First-principles data

[GGA-PBE] KNaH2SeS (Pm, No. 6) (remark: doubtful: the cell and its end members may not have kept one structure): energy of mixing from KNaH2S2 and KNaH2Se2 in the Pm structure = -1.807 meV/atom